First-principles data

Cu2O(100) at a bridging OH coverage of 5.6 nm⁻² (a proxy for the native oxide on Cu) versus amorphous SiO2 at a surface OH coverage of 4.1 nm⁻², initial uptake of isopropoxodimethylaluminium with no inhibitor, gas-phase precursor at a pressure of 10 Pa by transition-state theory on r²SCAN+rVV10 (no better than guessing on published processes) (remark: this method missed its lab check on sticking probabilities; first steps on ideal surfaces, not a film's selectivity; one patch of a glass that a learned potential made; the reference surface relaxed to a lower form; the slab has a lower form; this approach missed its lab check on selectivity; uptake on SiO2 may be too high) -> log10(rate on oxidised Cu / rate on SiO2) at 150 °C 0.0, log10(rate on oxidised Cu / rate on SiO2) at 250 °C 0.0, log10(rate on oxidised Cu / rate on SiO2) at 350 °C 0.0